crystal; symmetry; functional; volume per atom [Å³/atom]
MgZrS2; P3m1; r2SCAN; 17.6